formula  symmetry  theory  total magnetic moment per atom [Bohr magnetons per atom]
KZnPd<sub>2</sub>F<sub>8</sub>  P-1  r²SCAN  0.08
Zr<sub>2</sub>MnFe  P4/mmm  r²SCAN  0.87